YGe3 (Cmcm, orthorhombic)
functional: HSE03
lowest optical phonon frequency at Γ (imaginary shown as negative): 59.69 cm^-1